Simulation summary

DFT-r2SCAN predicts that Ir₄RhLa₈ (R3̄m) has a net magnetization of 0.015 T and a spin polarization at EF of 13 %.
r2SCAN+rVV10 predicts that C₄H₁₆Cl₄CuN₂O₂ (C2/c) has a net magnetization of 0.039 T.